the 8-formula-unit perovskite BaZrO3 cell containing 2 La in place of Ba and 1 vacant Ba site (most stable of the arrangements considered, mechanically free, symmetry Pm, pseudocubic a, b, c from shortest to longest) was studied in PBEsol (remark: not checked against measurements; includes local shifts around the defects), where its average polar displacement of Zr along a equals 0.026 angstrom, its avg. Zr polar shift ∥ b equals 0.000 angstrom and its mean polar displacement Δ_Zr along c equals 0.028 angstrom.

Within PBEsol, La/Li-substituted BaZrO3 in the perovskite structure (1 Ba-site La and 1 Ba-site Li per 8 f.u.) (most stable of the arrangements considered, mechanically free, symmetry Pm, pseudocubic a, b, c from shortest to longest) (remark: not checked against measurements; includes local shifts around the defects) is found to have an average polar displacement of Zr along a of 0.000 angstrom, an avg. Zr polar shift ∥ b of 0.019 angstrom and a mean polar displacement Δ_Zr along c of 0.032 angstrom.

a perovskite BaZrO3 supercell of 8 formula units with 1 Zr replaced by Ga and 1 H added interstitially (most favorable arrangement found, cell and ions relaxed, space group P1, referred to pseudo-cubic axes a ≤ b ≤ c) was studied in PBEsol (remark: not checked against measurements; its symmetry isn't settled; includes local shifts around the defects), where its average polar displacement of Zr along a equals 0.006 angstrom, its avg. Zr polar shift ∥ b equals 0.029 angstrom, its mean polar displacement Δ_Zr along c equals 0.000 angstrom and its ionic polarisation using formal charges equals 0.9 μC/cm2.